{"compound": "MgPtO3", "space_group": "R-3", "system": "temperature: 300", "method": "r2SCAN meta-GGA", "phonon thermal conductivity κ_ph in the direction where it is highest, from the Boltzmann equation with r2SCAN at room temperature [W m⁻¹ K⁻¹]": 24.77, "isotropic average of the lattice thermal conductivity tensor at room temperature without isotopic disorder (phonon Boltzmann equation, r2SCAN meta-GGA) [W m⁻¹ K⁻¹]": 21.31, "τ_4ph⁻¹/τ_tot⁻¹ for heat-carrying modes (r2SCAN-BTE, T = 300 K) [%]": 4.4, "phonon MFP at 50% of cumulative κ_L at room temperature from the Boltzmann transport equation with r2SCAN [nm]": 73.3, "κ_L along a at room temperature (BTE, r2SCAN) [W m⁻¹ K⁻¹]": 24.77, "κ_lat,b (300 K, BTE, r2SCAN) [W m⁻¹ K⁻¹]": 24.77}
{"compound": "NiPtO3", "space_group": "R3c", "system": "temperature: 300", "method": "Boltzmann equation in the hybrid HSE06", "remark": "without scattering by spins", "mean phonon thermal conductivity at room temperature from Boltzmann transport with the HSE06 hybrid functional [W m⁻¹ K⁻¹]": 45.29, "lattice thermal conductivity along the least conductive direction at room temperature (BTE, HSE06) [W m⁻¹ K⁻¹]": 42.70, "lattice thermal conductivity anisotropy ratio κ_max/κ_min at room temperature (BTE, HSE06)": 1.18}
{"compound": "Cs2NaSn3Sb3", "space_group": "P3m1", "system": "temperature: 300", "method": "r2SCAN+rVV10", "phonon thermal conductivity κ_ph in the direction where it is highest, from the Boltzmann equation with r2SCAN at room temperature [W m⁻¹ K⁻¹]": 1.29, "isotropic average of the lattice thermal conductivity tensor at room temperature without isotopic disorder (phonon Boltzmann equation, r2SCAN meta-GGA) [W m⁻¹ K⁻¹]": 1.08, "τ_4ph⁻¹/τ_tot⁻¹ for heat-carrying modes (r2SCAN-BTE, T = 300 K) [%]": 14.5, "phonon MFP at 50% of cumulative κ_L at room temperature from the Boltzmann transport equation with r2SCAN [nm]": 11.6, "κ_L along a at room temperature (BTE, r2SCAN) [W m⁻¹ K⁻¹]": 1.29, "κ_lat,b (300 K, BTE, r2SCAN) [W m⁻¹ K⁻¹]": 1.29}
{"compound": "rock-salt GaN", "measured": "GaN (2H, P63mc): static permittivity 8.9", "method": "r2SCANh", "static k value": 48.4}
{"compound": "YZr3Pt4Sn3Sb", "space_group": "P-43m", "method": "r2SCAN with independent particles and HSE06's gap", "variation of the optical absorption onset with polarisation [eV]": 0.00, "high-frequency dielectric constant ε_∞ in the independent-particle approximation": 15.14, "theoretical maximum solar cell efficiency for a film 30 nm thick [%]": 9.4, "linear absorption coefficient at a wavelength of 589 nm [per μm]": 2.93}
{"compound": "ScIn2S4", "space_group": "Cmmm", "method": "r2SCAN+rVV10", "enthalpy of formation [eV atom⁻¹]": -1.20}
{"compound": "LuGeAsTe4", "space_group": "Pnma", "method": "r2SCAN meta-GGA", "volume per atom [Å^3/atom]": 31.9}
{"compound": "La2BiHfO4", "space_group": "P4/mmm", "method": "r2SCAN meta-GGA", "mass per unit volume [g/cc]": 8.38, "decomposition energy (negative if stable) [meV per atom]": 170, "atomization energy per atom [eV atom⁻¹]": 6.58, "DOS at the Fermi level [per eV per atom]": 0.08}
{"compound": "Cu2CdTiTe4", "space_group": "P-42m", "method": "r2SCANh", "calculated band gap [eV]": 1.04}
{"compound": "SrGeSi4", "space_group": "P-3m1", "method": "r2SCAN, for the best-conducting or the mean polarisation", "photon energy for an interband contribution of 1 to the imaginary permittivity (light polarized along the best-conducting direction or polarization-averaged) [eV]": 1.24}
{"compound": "NaPbZrVO6", "space_group": "R3m", "method": "r2SCAN meta-GGA", "volume per atom [Å^3/atom]": 12.7}
{"compound": "Ca2Al2SnSi6O18(OH)2·2H2O", "space_group": "P21/c", "method": "r2SCAN meta-GGA", "bulk modulus [GPa]": 74}
{"compound": "MgHf3CN3", "space_group": "Pm-3m", "method": "r2SCAN meta-GGA", "net magnetization [Bohr magnetons per atom]": 0.00}
{"compound": "HfMoC2", "space_group": "P4/mmm", "method": "r2SCAN meta-GGA", "bulk modulus [GPa]": 291}
{"compound": "Ti2NbC3", "space_group": "P-3m1", "method": "r2SCAN meta-GGA", "volume per atom [Å^3/atom]": 10.5}
{"compound": "Na2BiTiNb3O4F16", "space_group": "P1", "method": "r2SCANh", "calculated smallest direct gap [eV]": 5.26, "mass per unit volume [g/cc]": 3.78}
{"compound": "ordered NiSb0.5As0.5", "space_group": "P-6m2", "system": "spin-orbit: if heavy", "method": "the Boltzmann equation for a metal (on r2SCAN's electron-phonon coupling, with PBEsol's spin-orbit correction)", "intrinsic (phonon-limited) resistivity ρ at room temperature [μΩ·cm]": 13.58, "phonon-limited resistivity at room temperature along the most conductive direction (r2SCAN, with any spin-orbit correction) [μΩ·cm]": 11.91, "r2SCAN electrical resistivity anisotropy ratio (max/min, including any SOC correction)": 1.59, "r2SCAN electron mean free path at room temperature, including any spin-orbit correction [nm]": 8.2, "electron Drude lifetime τ_D at room temperature from r2SCAN, with spin–orbit correction if any [fs]": 10.3, "electrical resistivity of a square nanowire 8 nm wide at room temperature (r2SCAN, with any SOC correction) [μΩ·cm]": 23.6}
{"compound": "Ti4GeN3", "space_group": "P63/mmc", "system": "(10-10) face", "method": "r2SCAN+rVV10", "surface energy per unit area [J/m²]": 2.07}
{"compound": "K2CuV2O7", "space_group": "P-421m", "method": "HSE06 hybrid DFT", "calculated band gap [eV]": 3.65}
{"compound": "KBa3Ta4O12", "space_group": "Im-3m", "method": "r2SCAN meta-GGA", "volume per atom [Å^3/atom]": 13.5}
{"compound": "AgCuHgGeTe4", "space_group": "I-4", "method": "r2SCAN meta-GGA", "rigidity modulus [GPa]": 18, "Young's modulus E [GPa]": 47}
{"compound": "KNaSb2O6", "space_group": "R-3", "method": "r2SCAN meta-GGA", "calculated band gap [eV]": 3.60}
{"compound": "HgAu2O4", "space_group": "I41/a", "method": "a fit to the RPA's screening (on r2SCAN's bands)", "inverse screening length [Å⁻¹]": 1.41}
{"compound": "MgNiAl2", "space_group": "Cmcm", "method": "r2SCAN meta-GGA", "net magnetization [Bohr magnetons per atom]": 0.00}